Simulation summary

VNbCN (space group P3m1, No. 156) / rev-vdW-DF2 (remark: doubtful: it includes the strain energy of another functional's geometry) / E_form -0.85 eV/atom
TaNbAsP(100) (space group Imm2, No. 44), slab thickness = 10.2 Å / SevenNet-l3i5 (machine-learned potential) / E_surf 2.17 J m⁻²
BaPbS₂ (space group R3̄m, No. 166) / rVV10 / m_e* 0.27 mₑ
TaAl(010) (space group Cmmm, No. 65), slab thickness = 14.8 Å / PBE / electronic DOS in a window of about ±0.2 eV centered on the Fermi energy 0.517 states/eV per atom
IrNiSi2 (space group Pmm2), neutral Ni-on-Si antisite (next to 2 Ir, 4 Ni and 6 Si), 32-atom cell, from the pure elements / PET-OMat-S (machine-learned potential) / E_f 0.91 eV
MoSi₄C₅ (space group R3m, No. 160) / GFN1-xTB (tight binding) / G_VRH 106.1 GPa / aggregate Young's modulus Y (VRH) 264.3 GPa / C11 344.9 GPa / C12 115.9 GPa / C13 74.30 GPa / C33 339.9 GPa
pyrite-type PtSb2 (space group Pa-3), neutral Pt-on-Sb antisite, 24-atom cell, Sb-rich / r2SCAN / E_f 3.30 eV
Hf2SSe2Te (space group P3m1), neutral Se vacancy (site 1 of 2), 24-atom cell, from the pure elements / RPBE (remark: doubtful: it includes the strain energy of another functional's geometry) / E_f 3.65 eV
Co2Si-type dinickel germanide(001), slab thickness = 7.3 Å / PBE / calculated band gap 0.00 eV
mercury chromium sulfide (space group I4₁/amd, No. 141), substitutional antimony on the mercury site, site fraction 1/4 / PBE (remark: doubtful) / electronic DOS in a window of about ±0.4 eV centered on the Fermi energy 0.179 states/eV per atom / near-E_F spin polarization -17.84 %
WRuP2 (space group Pmn21), (010) surface, 11.6 Å film / PBEsol / average nearest-neighbour interatomic distance 2.404 Å / slab thickness d between the centres of the outermost atoms 10.31 Å / shortest interatomic contact 2.380 Å
iron, (001)-oriented film, ~9 Å thick / LDA (VWN) / net magnetic moment μ 2.53 Bohr magnetons per atom
cotunnite-type barium chloride(010), slab thickness = 7.0 Å / PBEsol+D3 / ionisation energy 7.09 eV
TaNbN₂(100) (space group Imm2, No. 44), slab thickness = 4.4 Å / PBEsol / electronic DOS in a window of about ±0.2 eV centered on the Fermi energy 0.826 states/eV per atom
MnNi2Ge2 (space group Cmcm), (001) surface, 14.9 Å film / PBE / net magnetic moment μ 0.65 Bohr magnetons per atom
Li₂AgP(0001) (space group P6₃/mmc, No. 194), slab thickness = 11.5 Å / PW91 / work function 2.08 eV